First-principles data

Task: estimate the DFT-HSE06 result for an O vacancy in amorphous InGaZnO4 of low density (5.24 g/cm³) (mean over samples, Fermi level at the conduction band minimum, against ½O2) (remark: a learned potential made the glass; not checked against measurements).
Answer: formation energy at the most stable site in charge state +2 2.36 eV and formation energy at the most stable site in charge state 0 2.35 eV